First-principles data

formula & space group & system & method & result \\
\hline
ordered Cd$_{0.25}$Zn$_{0.75}$Se & Amm2 & - & r²SCAN and r²SCAN+rVV10 & largest Pockels coefficient 3.19 pm/V; largest n3r 52.5 pm/V; largest n3r over the permittivity along the field 5.48 pm/V \\
half-Heusler DyAuPb & - & positive charge carriers (holes) & DFT-HSE06 & Seebeck coefficient at 300 K (doping 1e+18 per cm³) -14 μV/K; Seebeck coefficient at 300 K (doping 1e+19 per cm³) 149 μV/K; Seebeck coefficient at 300 K (doping 1e+20 per cm³) 108 μV/K; Seebeck coefficient at 300 K (doping 1e+21 per cm³) 25 μV/K \\